Computed values

Formula, Space group, System, Functional, Mean density of states in a window of roughly ±0.2 eV centred on EF [states/eV per atom], Energy relative to the unstrained structure [meV atom⁻¹], Applied uniaxial stress (σ > 0 for tension) [GPa]
SrNi2Si2N, I4/mmm, "uniaxial ε_[100] = +3%, ε⊥ = 0", DFT (LDA), 0.342, 7.210, 5.386